DFT results

| crystal | symmetry | case | method | result | experiment |
|---|---|---|---|---|---|
| cubic HfCu<sub>2</sub>Zn(110) | No. 225 | - | r2SCAN+rVV10 | E<sub>vac</sub> − E<sub>F</sub> 4.27 eV | - |
| wurtzite aluminum nitride | - | - | r2SCAN | density ρ 3.28 g/cm³; energy above the convex hull of competing phases -1634 meV/atom; cohesion energy 5.83 eV/atom | density 3.3 g/cm³ (wurtzite, 298 K), cohesive energy 5.8 eV per atom (wurtzite) |
| orthorhombic osmium diboride | No. 59 | - | r2SCAN+rVV10 | density ρ 12.86 g/cm³; energy above the convex hull of competing phases -5 meV/atom; cohesion energy 7.23 eV/atom; electronic DOS g(E<sub>F</sub>) 0.18 per eV per atom | density 12.83 g/cm³ (orthorhombic, theoretical density from lattice) |
| cubic YCu<sub>26</sub> | No. 225 | - | PBEsol | modulus of rigidity (G) 50 GPa; E 136 GPa | - |
| tetragonal LaMg<sub>2</sub>Ga<sub>2</sub> | No. 123 | - | r2SCAN | ΔE<sub>f</sub> -0.48 eV/atom | - |
| Zn16S15Br | I-43m | - | r2SCAN | density ρ 4.15 g/cm³; energy above the convex hull of competing phases 67 meV/atom; cohesion energy 3.06 eV/atom; electronic DOS g(E<sub>F</sub>) 0.10 per eV per atom | - |
| Na7LiLu8S16 | R-3m | - | HSE06 | cell volume per atom 21.6 A^3/atom | - |
| Y2Ir2Al | Immm | (013) surface | r2SCAN | E<sub>surf</sub> 1.49 J/m^2 | - |
| Sc2Au | Pnma | (013) surface | r2SCAN | E<sub>surf</sub> 1.55 J/m^2 | - |
| tetragonal ThMg<sub>2</sub>Si<sub>2</sub> | No. 123 | - | r2SCAN | net spin moment 0.00 μ_B/atom | - |
| ThCr2Si2-type SrCo2Si2 | I4/mmm | - | PBEsol | density ρ 5.46 g/cm³; electronic DOS g(E<sub>F</sub>) 0.38 per eV per atom | - |
| antiperovskite Ba3SnO | Pm-3m | - | r2SCAN+rVV10 | density ρ 5.65 g/cm³; energy above the convex hull of competing phases -69 meV/atom; cohesion energy 4.27 eV/atom; electronic DOS g(E<sub>F</sub>) 0.02 per eV per atom | - |
| orthorhombic Mo<sub>2</sub>OsB<sub>2</sub>(010) | No. 58 | - | r2SCAN+rVV10 | E<sub>vac</sub> − E<sub>F</sub> 5.20 eV | - |
| tetragonal LiSn<sub>3</sub> | No. 139 | - | r2SCAN+rVV10 | net spin moment 0.00 μ_B/atom | - |
| cubic Ga<sub>27</sub>As<sub>26</sub>P | No. 216 | - | r2SCAN | K<sub>0</sub> 73 GPa | - |
| zinc blende indium phosphide | - | interstitial F atom | the study of a defect (r2SCAN, against HSE06's band edges) | ΔH<sub>f</sub> of the defect at E<sub>F</sub> = E<sub>VBM</sub> + E<sub>g</sub>/2 in its most favorable growth limit 1.02 eV | - |
| rhombohedral Ba<sub>2</sub>AgO<sub>2</sub>Cl | No. 166 | - | HSE06 | calculated lowest direct bandgap 4.06 eV | - |
| β-MoB2 | R-3m | (10-14) surface | r2SCAN+rVV10 | E<sub>vac</sub> − E<sub>F</sub> 4.84 eV | - |
| monoclinic gallium oxide | - | O-site N | the study of a defect (r2SCAN, against HSE06's band edges) | ΔH<sub>f</sub> of the defect at E<sub>F</sub> = E<sub>VBM</sub> + E<sub>g</sub>/2 in its most favorable growth limit 2.50 eV | - |
| cubic ScAu<sub>2</sub>In | No. 225 | - | r2SCAN | K<sub>0</sub> 117 GPa | - |
| cubic LiSc<sub>2</sub>Re(111) | No. 225 | - | r2SCAN | E<sub>surf</sub> 1.31 J/m^2 | - |
| cubic ordered ZnSe<sub>0.0625</sub>S<sub>0.9375</sub>(100) | No. 217 | - | r2SCAN | E<sub>surf</sub> 1.41 J/m^2 | - |
| B2 ScAu(211) | - | - | r2SCAN | E<sub>surf</sub> 1.31 J/m^2 | - |
| zinc blende gallium bismuthide | - | - | r2SCAN | modulus of rigidity (G) 24.4 GPa; E 61.4 GPa | - |
| cubic HfSi<sub>31</sub> | No. 217 | - | HSE06 | density ρ 2.64 g/cm³ | - |
| tetragonal Ce<sub>2</sub>SbTe | No. 123 | - | r2SCAN+rVV10 | density ρ 6.61 g/cm³; energy above the convex hull of competing phases 0 meV/atom; cohesion energy 5.06 eV/atom; electronic DOS g(E<sub>F</sub>) 0.62 per eV per atom | - |
| tetragonal Sc<sub>2</sub>Au<sub>2</sub>Sn(111) | No. 127 | - | r2SCAN | E<sub>surf</sub> 1.20 J/m^2 | - |
| tetragonal Zn<sub>3</sub>Al(110) | No. 139 | - | r2SCAN+rVV10 | E<sub>vac</sub> − E<sub>F</sub> 4.31 eV | - |
| cubic Cu<sub>26</sub>Sb | No. 225 | - | r2SCAN | K<sub>0</sub> 154 GPa | - |
| YGaCl | P-3m1 | - | r2SCAN+rVV10 | barrier height for layer gliding 1.81 meV/Å²; barrier height for layer gliding (at the higher-barrier gap where there are two) 1.81 meV/Å² | - |
| D022 TaNi<sub>3</sub> | - | - | r2SCAN+rVV10 | ΔE<sub>f</sub> -0.35 eV/atom | - |
| behierite (tantalum borate) | - | - | r2SCAN | calculated lowest direct bandgap 4.07 eV | - |